DFT results

a-InGaZnO (In:Ga:Zn = 2:2:1), O atom (bonded to 2 In and 1 Ga at 1.83 to 2.12 Å), defect-free, quenched sample 4 | r2SCAN with semicore states (remark: such values missed their lab check; a learned potential made the glass) | ¹⁷O quadrupolar coupling constant C_Q 6.03 MHz
the aqueous reaction H2O2 + Si(OH)3(GeH3) → H2O + Si(OH)3(OGeH3), undissociated molecules at 1 mol/L in pure water, no explicit solvent | PBE0-D3(BJ)/SMD//B3LYP-D4 (remark: checked against only a few measurements) | reaction free energy at 25 °C -448.8 kJ/mol